With DD-r2SCAN, we obtain for Y at the Si position (YSi) in alpha-quartz SiO₂ (spin-polarized, total moment 2 μB at charge state +1 and 1 μB at charge state 0) (remark: it has rearranged away from the named sites; the same atoms are lower as another defect; such values missed their lab check) a luminescence band width at 0 K for capture of an electron by the defect with charge +1 of 0.63 eV and an emission linewidth at 0 K for hole capture by the 0 charge state of 0.62 eV.

With optB88-vdW//rev-vdW-DF2, we obtain for the reaction C2H2* + O* → CHC* + OH* on Ru(10-11) (remark: not checked against measurements) a ΔE_rxn (species adsorbed separately) of 0.35 eV.

With PBEsol (partly with r2SCAN force constants) + T-matrix and Boltzmann transport, we obtain for Na at the Mg position (NaMg) in rock-salt MgO (N_defect = 1e20 cm^-3, charge state -1, free-carrier scattering omitted) (remark: the same calculation in r2SCAN missed its lab check on dopants that give free carriers; the defect's scattering is probably a little low) a lattice thermal conductivity κL at 300 K including only the force-constant perturbation of the defect of 50.1 W/m·K.

Calculations on gaseous GaBr (name: gallium monobromide) with binary-encounter-Bethe (BEB) theory on Hartree-Fock orbitals with an ωB97M-V threshold (remark: not checked against measurements) yield a total electron ionization cross section at 70 eV of 7.48 Å², a total electron ionization cross section at 100 eV of 6.99 Å², a total electron ionization cross section at 200 eV of 5.34 Å², a total electron ionization cross section at 500 eV of 3.18 Å² and a total electron ionization cross section at 1000 eV of 1.98 Å².